First-principles data

crystal & symmetry & system & method & remark & result \\
\hline
an isolated pair of neutral Kr and Cs atoms & - & lowest electronic state found, relative to the separate atoms & scalar-relativistic CCSD(T) & not checked against measurements & interaction energy ΔE$_{int}$ at 0.4 Å 5376.5 eV; interaction energy ΔE$_{int}$ at 0.45 Å 3824.5 eV; interaction energy ΔE$_{int}$ at 0.5 Å 2823.9 eV; interaction energy ΔE$_{int}$ at 0.6 Å 1652.2 eV; interaction energy ΔE$_{int}$ at 0.7 Å 996.8 eV; interaction energy ΔE$_{int}$ at 0.8 Å 611.0 eV \\
aqueous Ge-Si scission with HF as the etching species (GeH(OH)$_2$-SiH$_3$ cluster for SiGe) & - & 3 additional explicit water molecules, 1 M etchant, associative mechanism & r²SCAN-D4/SMD//B3LYP-D4 & this method missed its lab check; in ωB97M-V/SMD it lies below a neighboring minimum, so is no barrier from that side & relative Gibbs free energy of TS1 (Ge-F bond forming and 2 H transfers, 25 °C, separated reactants set to zero) 37.1 kJ mol⁻¹; ΔG(TS3, 2 H transfers) vs. separated reactants at 25 °C 131.2 kJ mol⁻¹ \\
w-ZnO:Mg with Mg at 33.3% of cation sites & - & (0001)-oriented film at -1% biaxial strain, single Zn$_{32}$Mg$_{16}$O$_{48}$ special quasirandom structure & HSE06 on r²SCAN+rVV10 geometries & this method missed its lab check & calculated band-gap energy (counting any defect levels) 3.33 eV \\
bare (110) face of molybdenum & - & inhibitor layer of methanethiol (bound by MeSH → CH3S* + ½ H2), A = 1.54 nm², θ = 0.7 molecules nm⁻² & r²SCAN+rVV10 & its electronic state is in doubt & work function (WF) 4.28 eV \\
reaction cyclo[CH(Si)CHCHCHCH]* → (Cp)* + Si* on Si-terminated PtSi(011) (axes b < a < c) & - & - & rev-vdW-DF2 & - & d$_{TS}$(Si-C), breaking bond 2.34 Å; abs(ν$_{imag}$) at the TS, rigid slab 100 cm-1; Q$_{ads}$^TS (Bader, net) 0.14 e; change in forward activation energy on including zero-point energy -0.03 eV \\
free pair of neutral aluminum and indium atoms & - & lowest-energy state found, with respect to the isolated atoms & scalar-relativistic ωB97M-V & not checked against measurements & interaction energy ΔE$_{int}$ at 0.5 Å 1201.4 eV; interaction energy ΔE$_{int}$ at 0.6 Å 693.2 eV; interaction energy ΔE$_{int}$ at 0.7 Å 429.6 eV; interaction energy ΔE$_{int}$ at 0.8 Å 274.7 eV; interaction energy ΔE$_{int}$ at 0.9 Å 170.9 eV; interaction energy ΔE$_{int}$ at 1 Å 107.2 eV \\
Ti3 on S-deficient monolayer MoS$_2$ (freestanding, one S vacancy per 16 top S sites) & - & most stable configuration found, no reaction with the surface & rev-vdW-DF2 & the same calculation in r2SCAN+rVV10 missed its lab check; the flat form isn't level & energy per atom relative to the bulk metal 1.15 eV; cohesive energy per atom of the adsorbed cluster, including its bonding to the surface, vs. free atoms (positive = bound) 4.23 eV \\
interstitial hydrogen in amorphous indium gallium oxide (In:Ga = 3:1) & - & site-averaged, Fermi level at the conduction band minimum (n-type limit), ½H$_2$ reference & DD-PBE0 & a learned potential made the glass; not checked against measurements; some of its traps are shallow in r2SCAN, and may ionise in a larger cell & energy required to form the defect in charge state -1 0.68 eV; q = -1 formation energy (hydride-only data for q = -1) 1.23 eV \\
dangling bond on a silicon atom with two Si and one O nearest neighbors, in the vicinity of the Al$_2$O$_3$/Si(001) interface & - & 0.6 Å into the Si from interface 1, the upper (001) face of Si against Al2O3, total charge 0, reaction: Si• + H2O → Si-OH + H & RPBE & one path at one site in one model; the released atom ends up bonded, not free; an end point may not be fully relaxed; the path dips below its start; not checked against measurements & energy of the initial state with respect to the neutral dangling bond plus free H$_2$O 0.48 eV \\
LaRh$_3$Si$_2$ & Imma & r2SCAN-relaxed structure, c < a < b & PBEsol + Boltzmann transport with a constant mean free path & the same calculation in r2SCAN missed its lab check; so anisotropic that a polycrystal's value can lie far from the mean & apparent Hall density at T = 295 K based on the magnitude of the average R$_H$ 0.308 ×10²² cm⁻³; Hall mobility at 295 K divided by the mean free path in nm 5.21 cm² V⁻¹ s⁻¹ \\
hexagonal La2O3 & P-3m1 & vacancy of O next to a vacancy of O, charge -2, spin 1, on the O site with 6 La at a mean 2.73 Å and the O site with 4 La at a mean 2.39 Å, about Cs symmetry, nucleus: O with 4 La at 2.32 to 2.43 Å, 4.58 Å from the atom with the most spin, mean of 2 alike & PBEsol on HSE06 geometries & - & ¹⁷O Fermi contact term -0.14 MHz; ¹⁷O dipolar hyperfine coupling T (A∥ = a$_{iso}$ + 2T) -1.51 MHz; nuclear quadrupole coupling constant of ¹⁷O 0.90 MHz; net unpaired spin inside the atomic Voronoi polyhedron 0.044 electrons \\
transition state of the gas-phase ligand exchange Rh(CH2CHCHCH2)Cp + AlH3 → RhH(CH2CHCHCH2) + AlH2Cp & - & singlet pathway, elementary step 1 of 2 & ωB97X-D3(BJ) & - & Al-C bond distance (bond that forms during the reaction) 2.27 Å; aluminum-carbon bond order from Mayer analysis for the bond that the reaction forms 0.48 \\
WO3 & P21/c & Ge on W's site & r²SCAN & - & minimum Ge–O interatomic distance in charge state +3 1.74 Å; off-center distance of the Ge dopant, charge state +3 0.86 Å; minimum Ge–O interatomic distance in charge state +2 1.75 Å; off-center distance of the Ge dopant, charge state +2 0.75 Å; minimum Ge–O interatomic distance in charge state -2 1.82 Å; off-center distance of the Ge dopant, charge state -2 0.06 Å \\
non-crystalline In-Zn oxide of metal composition In:Zn = 5:1 & - & O atom (neighbours Zn at 2.05 Å (which has 5 O), In at 2.17 Å (4 O), In at 2.22 Å (4 O), In at 2.23 Å (5 O); 1.99 Å from the defect) at an O vacancy (charge +1; the missing O was bonded to 2 In and 1 Zn; nearest metals In at 1.6 Å, Zn at 2.1 Å, In at 2.5 Å, In at 2.6 Å and Zn at 2.7 Å) & HSE06 on r²SCAN geometries & a learned potential made the glass; it may ionize in a larger cell; this form is never the stable one in HSE06 & s-orbital spin population in the atom's PAW sphere 0.011 electrons; α minus β p-electron population in the atom's PAW sphere 0.081 electrons \\
amorphous SiO$_2$ with a methylated surface, used as a model of SiOCH, having 2.8 Si-CH$_3$ and 1.4 OH per square nanometer & - & reaction OH* + HCOOH → O2CH* + H2O, supercell area 1.45 nm², p$_{gas}$ = 10 Pa & transition-state theory on HSE06-D3(BJ)//r²SCAN+rVV10 & r2SCAN+rVV10 missed its lab check on sticking probabilities; one patch of a glass that a learned potential made; the saddle covers only part of the step; the slab may have a lower form & log10 of net reaction events per site per second at 150 °C, disregarding competing reactions -4.0; log10 of net reaction events per site per second at 250 °C, disregarding competing reactions -3.4; log10 of net reaction events per site per second at 350 °C, disregarding competing reactions -3.0; log10 of net reaction events per site per second at 450 °C, disregarding competing reactions -2.7 \\
bare (110) face of tungsten & - & reaction HfCl4 → HfCl3* + Cl* at a full inhibitor layer of benzotriazole (bound by benzotriazole → C6H5N3*; 2.0 per nm²), supercell area 1.48 nm², p$_{gas}$ = 10 Pa & transition-state theory on r²SCAN+rVV10 & not checked against measurements; the product can fall back, so it assumes a further step that takes 1 s; with estimated vibrations & log10 of net reaction events per site per second at 150 °C, disregarding competing reactions 4.2; log10 of net reaction events per site per second at 250 °C, disregarding competing reactions 3.8; log10 of net reaction events per site per second at 350 °C, disregarding competing reactions 1.3 \\
the reaction SiHCH3* → SiCH3* + H* on Si-terminated NiSi2(111) & - & - & optB88-vdW//rev-vdW-DF2 & the same calculation in rev-vdW-DF2 missed its lab check & forward activation barrier from the adsorbed reactant 0.43 eV \\
gaseous BO2 & - & name: boron dioxide & ωB97M-V//ωB97X-D3(BJ) & - & O 2p weight in the excess-electron MO of the relaxed anion 99 %; RMS radius of the excess-electron orbital in the relaxed anion 1.5 Å \\
scission of AlF$_2$* into AlF* and F* on γ-TiAl(110) terminated by Al & - & - & optB88-vdW//rev-vdW-DF2 & this method puts whole depositions too far uphill & surface reaction energy ΔE, each adsorbate in its own cell 0.43 eV \\
adsorbate-free Al (111) facet & - & C atom (bonded to 3 H and C; one of 2 alike) of intact adsorbed ZnEt2, surface coverage 0.91 nm⁻² & PBEsol ΔSCF on r²SCAN+rVV10 geometries & its lab check passed, but had no case like this; at best metastable, as a reacted form is lower & C 1s core-level binding energy (CLBE, Fermi-level reference, aligned to one measured peak) 284.53 eV \\
gas-phase reaction SiH3OCH3 → SiH3O + CH3 & - & - & ωB97M(2)//PBE0-D3(BJ) & not checked against measurements & ΔH$_{rxn}$ at 298 K 394.2 kJ mol⁻¹ \\
reaction IrCl(CO)3* + Si* → Ir(CO)3* + SiCl* on Si-terminated IrSi(011) (axes b < a < c) & - & - & harmonic transition-state theory on r²SCAN+rVV10//rev-vdW-DF2 & the same calculation in rev-vdW-DF2 missed its lab check on barriers & log10 of the forward rate constant in s⁻¹ at 200 °C, per site at unit coverages 3.2; log10 of the forward rate constant in s⁻¹ at 300 °C, per site at unit coverages 4.9; log10 of the forward rate constant in s⁻¹ at 400 °C, per site at unit coverages 6.0; log10 k$_b$ (s⁻¹ per site, unit coverages) at 300 °C -1.1 \\
4H-SiC & P63mc & Ca on Si's site, 4H polytype, quasi-cubic (k) Si site, charge -2, no free-carrier scattering, averaged over directions & HSE06 (partly with r²SCAN force constants) + T-matrix and Boltzmann transport & the same calculation in r2SCAN missed its lab check on dopants that give free carriers; the defect's scattering is probably a little low; rough, as it's largely extrapolated to long waves; from a small supercell, whose images affect the defect strongly & κ$_{lat}$(300 K) at a defect concentration of 1×10²¹ cm⁻³ 74.9 W/m·K \\
rutile TiO2 & - & (110) film at +1% biaxial strain, space group Imma & DD-PBE0 on r²SCAN+rVV10 geometries & not checked against measurements; its symmetry isn't settled & calculated band-gap energy 3.03 eV \\